DFT results

## As₂O₂S (P2₁/c)
r2SCAN+rVV10 results
total magnetic moment per atom: 0.00 μ_B/atom

## La₂Mg₂Y (I4/mmm)
PBEsol results
total magnetic moment per atom: 0.00 μ_B/atom